{"compound": "pyrite-type OsS2", "system": "(100) facet, S-terminated, with Os beneath", "method": "r2SCAN", "position of filled surface states above the valence band edge [eV]": 0.12, "mean in-plane tensile surface stress [N/m]": 0.2}
{"compound": "MnCrSnO6", "space_group": "P4_2nm", "system": "(100) facet, terminated by 2 O, with O beneath", "method": "r2SCAN+U", "position of filled surface states above the valence band edge [eV]": 0.56, "mean in-plane tensile surface stress [N/m]": 1.3}
{"compound": "La3CuSnS7", "space_group": "P6_3", "system": "(11-20) facet, La-terminated, with La and 2 S beneath", "method": "r2SCAN", "position of filled surface states above the valence band edge [eV]": 0.42, "depth of empty surface states below the conduction band minimum [eV]": 0.46, "mean in-plane tensile surface stress [N/m]": 0.4}
{"compound": "SrB4S7", "space_group": "Pmn2_1", "system": "(110) facet, B-terminated, with S beneath", "method": "r2SCAN", "position of filled surface states above the valence band edge [eV]": 0.55, "depth of empty surface states below the conduction band minimum [eV]": 1.29, "mean in-plane tensile surface stress [N/m]": 0.4}
{"compound": "double perovskite Ba2MnMoO6", "system": "(111) facet, terminated by half a layer of Mn, with BaO3 beneath", "method": "r2SCAN+U", "position of filled surface states above the valence band edge [eV]": 0.17, "depth of empty surface states below the conduction band minimum [eV]": 0.12, "mean in-plane tensile surface stress [N/m]": -0.1}
{"compound": "triclinic WO3", "space_group": "P-1", "system": "(001) surface, ending in O over WO2", "method": "r2SCAN", "position of filled surface states above the valence band edge [eV]": 0.18, "depth of empty surface states below the conduction band minimum [eV]": 0.54, "mean in-plane tensile surface stress [N/m]": 1.3}
{"compound": "Y2Mo4O15", "space_group": "P2_1/c", "system": "(010) facet, O-terminated, with O, O, Mo, O and O beneath", "method": "r2SCAN", "position of filled surface states above the valence band edge [eV]": 0.24, "mean in-plane tensile surface stress [N/m]": 0.1}
{"compound": "CaSi2B2O8", "space_group": "Pnma", "system": "(001) surface, ending in CaB2O3 over 2 O", "method": "r2SCAN", "position of filled surface states above the valence band edge [eV]": 0.84, "depth of empty surface states below the conduction band minimum [eV]": 0.19, "mean in-plane tensile surface stress [N/m]": -0.3}
{"compound": "Ca4MgSe5", "space_group": "R-3m", "system": "(10-14) facet, terminated by Se (out of CaSe), with Ca (out of CaSe), Se (out of CaSe), Ca (out of CaSe) and MgSe beneath", "method": "r2SCAN+rVV10", "position of filled surface states above the valence band edge [eV]": 1.24, "mean in-plane tensile surface stress [N/m]": -0.1}
{"compound": "BaNdInO4", "space_group": "P2_1/c", "system": "(10-1) facet, O-terminated, with O and BaInO beneath", "method": "r2SCAN", "remark": "4f levels left out", "position of filled surface states above the valence band edge [eV]": 0.19, "depth of empty surface states below the conduction band minimum [eV]": 0.55, "mean in-plane tensile surface stress [N/m]": -0.7}
{"compound": "Mg(NO3)2", "space_group": "Pa-3", "system": "(110) facet, terminated by half a layer of O, with half a layer of O and NO beneath", "method": "r2SCAN", "position of filled surface states above the valence band edge [eV]": 1.01, "depth of empty surface states below the conduction band minimum [eV]": 0.33, "mean in-plane tensile surface stress [N/m]": 0.5}
{"compound": "Nd2HgO4", "space_group": "C2/m", "system": "(311) facet, terminated by 0.5 O (out of NdO), with half a layer of Hg, O, NdO0.5 (out of NdO) and NdO beneath", "method": "r2SCAN", "remark": "4f levels left out", "position of filled surface states above the valence band edge [eV]": 0.40, "mean in-plane tensile surface stress [N/m]": 0.8}
{"compound": "inverse spinel MgFe2O4", "space_group": "Imma", "system": "(011) facet, terminated by half a layer of Mg, with Fe beneath", "method": "r2SCAN+U", "position of filled surface states above the valence band edge [eV]": 0.35, "depth of empty surface states below the conduction band minimum [eV]": 0.19, "mean in-plane tensile surface stress [N/m]": -2.3}
{"compound": "Na2S2O7", "space_group": "P-1", "system": "(010) facet, O-terminated, with O and Na beneath", "method": "r2SCAN", "position of filled surface states above the valence band edge [eV]": 0.30, "mean in-plane tensile surface stress [N/m]": 0.3}
{"compound": "low-temperature La2WO6", "system": "(001) facet, O-terminated, with O and 2 O beneath", "method": "r2SCAN", "position of filled surface states above the valence band edge [eV]": 0.18, "mean in-plane tensile surface stress [N/m]": 0.4}
{"compound": "Na3LiP2O7", "space_group": "C2221", "system": "(001) surface, ending in half a plane of Na over O", "method": "r2SCAN", "position of filled surface states above the valence band edge [eV]": 0.11, "depth of empty surface states below the conduction band minimum [eV]": 0.30, "mean in-plane tensile surface stress [N/m]": 0.0}
{"compound": "PbFCl-type PrOCl", "space_group": "P4/nmm", "system": "(103) surface, ending in Cl over PrO", "method": "r2SCAN", "remark": "4f levels left out", "position of filled surface states above the valence band edge [eV]": 0.26, "depth of empty surface states below the conduction band minimum [eV]": 0.28, "mean in-plane tensile surface stress [N/m]": 1.1}
{"compound": "YAlO3 perovskite", "system": "(100) facet, terminated by 2 O, with Y beneath", "method": "r2SCAN", "position of filled surface states above the valence band edge [eV]": 0.48, "depth of empty surface states below the conduction band minimum [eV]": 1.60, "mean in-plane tensile surface stress [N/m]": 1.7}
{"compound": "Ba3B6O11F2", "space_group": "P2_1", "system": "(100) facet, O-terminated, with 2 Ba beneath", "method": "r2SCAN", "position of filled surface states above the valence band edge [eV]": 0.27, "mean in-plane tensile surface stress [N/m]": 0.0}
{"compound": "SrSnGeO5", "space_group": "C2/c", "system": "(130) surface, ending in 2 O over O", "method": "r2SCAN", "position of filled surface states above the valence band edge [eV]": 1.12, "depth of empty surface states below the conduction band minimum [eV]": 0.71, "mean in-plane tensile surface stress [N/m]": 1.3}
{"compound": "CrVO4-III", "system": "(001) facet, terminated by half a layer of Cr, with O beneath", "method": "r2SCAN+U", "position of filled surface states above the valence band edge [eV]": 0.20, "depth of empty surface states below the conduction band minimum [eV]": 0.33, "mean in-plane tensile surface stress [N/m]": 0.1}
{"compound": "Ca4MgTe5", "space_group": "R-3m", "system": "(10-14) surface, ending in Te (out of CaTe) over Ca (out of CaTe), Te (out of CaTe), Ca (out of CaTe) and MgTe", "method": "r2SCAN+rVV10", "position of filled surface states above the valence band edge [eV]": 1.00, "mean in-plane tensile surface stress [N/m]": 0.0}
{"compound": "FePtSbO6", "space_group": "P-31c", "system": "(10-10) facet, terminated by half a layer of Fe2O4, with PtSbO4 beneath", "method": "r2SCAN+U", "position of filled surface states above the valence band edge [eV]": 0.32, "depth of empty surface states below the conduction band minimum [eV]": 0.52, "mean in-plane tensile surface stress [N/m]": -0.9}
{"compound": "Sr(NO3)2", "space_group": "Pa-3", "system": "(110) facet, terminated by half a layer of O, with NO2 beneath", "method": "r2SCAN", "position of filled surface states above the valence band edge [eV]": 0.64, "depth of empty surface states below the conduction band minimum [eV]": 0.22, "mean in-plane tensile surface stress [N/m]": 0.2}
{"compound": "PrPS4", "space_group": "I4_1/acd", "system": "(213) facet, terminated by S (out of PS), with 2 S (out of Pr2S2), S (out of 3 S), 2 S (out of 3 S), 2 Pr (out of Pr2S2), P (out of PS) and P3S3 beneath", "method": "r2SCAN", "remark": "4f levels left out", "position of filled surface states above the valence band edge [eV]": 0.26, "mean in-plane tensile surface stress [N/m]": -0.1}
{"compound": "CsB5O8", "space_group": "P2_1/c", "system": "(100) facet, O-terminated, with O and BO beneath", "method": "r2SCAN", "position of filled surface states above the valence band edge [eV]": 0.41, "mean in-plane tensile surface stress [N/m]": 0.1}
{"compound": "NaBaPdH3", "space_group": "P6_3/mmc", "system": "(0001) facet, terminated by half a layer of Na, with BaPdH3 beneath", "method": "r2SCAN", "position of filled surface states above the valence band edge [eV]": 0.33, "depth of empty surface states below the conduction band minimum [eV]": 0.61, "mean in-plane tensile surface stress [N/m]": 0.4}
{"compound": "Cs2Zn(N3)4", "space_group": "Pca2_1", "system": "(100) facet, terminated by half a layer of N, with N beneath", "method": "r2SCAN", "position of filled surface states above the valence band edge [eV]": 0.11, "mean in-plane tensile surface stress [N/m]": 0.1}
{"compound": "SrNdCuS3", "space_group": "Pnma", "system": "(001) facet, Sr-terminated, with S beneath", "method": "r2SCAN", "remark": "4f levels left out", "position of filled surface states above the valence band edge [eV]": 0.22, "mean in-plane tensile surface stress [N/m]": -0.9}
{"compound": "Al4CO4", "space_group": "Cmc2_1", "system": "(010) facet, terminated by O (out of CO), with C (out of CO) and 2 Al beneath", "method": "r2SCAN", "position of filled surface states above the valence band edge [eV]": 2.02, "depth of empty surface states below the conduction band minimum [eV]": 0.12, "mean in-plane tensile surface stress [N/m]": -0.8}
{"compound": "yavapaiite-type BaZr(PO4)2", "system": "(101) facet, O-terminated, with O and 2 O beneath", "method": "r2SCAN", "position of filled surface states above the valence band edge [eV]": 0.76, "mean in-plane tensile surface stress [N/m]": 1.9}
{"compound": "C14H18Cu2N2O14", "space_group": "P-1", "system": "(1-10) facet, terminated by O (out of CO), with H (out of 3 H), half a layer of H, half a layer of O, half a layer of C, half a layer of O, half a layer of H, 2 H (out of 3 H), CO, C (out of CO) and C2H2 beneath", "method": "r2SCAN+rVV10", "position of filled surface states above the valence band edge [eV]": 0.14, "depth of empty surface states below the conduction band minimum [eV]": 0.13, "mean in-plane tensile surface stress [N/m]": 0.3}